Simulation summary

compound	symmetry	system	theory	result
Co$_4$V$_3$TiSi$_4$	Pm	ε_[100] = -1.6%, uniaxial	DFT (PBEsol)	N(E) within ~0.4 eV of E$_F$ 0.776 states/eV per atom; energy relative to the unstrained structure 2.567 meV atom⁻¹; uniaxial stress σ (positive in tension) -4.173 GPa
Ti$_2$CrMn	Fm$\bar{3}$m	-	DFT (PBE)	N(E) within ~0.2 eV of E$_F$ 1.613 states/eV per atom; average v$_F$ 3.352 10⁵ m/s